DFT results

YErC4 (Cmmm), on the lattice of LaYC4 | HSEsol | theoretical band-gap energy 0.00 eV
Tl2BaCd2O4 (C2/m) | HSE06 | theoretical band-gap energy 1.80 eV
zinc-blende cadmium sulphide (F-43m) | HISS | theoretical band-gap energy 2.57 eV; vs measured: band gap = 2.42 eV (sphalerite, 298 K)
Ga2AlPAs2 (I-4m2) | r2SCAN0 | theoretical band-gap energy 2.90 eV